Computed values

* GaInPAs (No. 160): HSEsol calculated smallest valence-to-conduction band gap at the same k-point 0.616 eV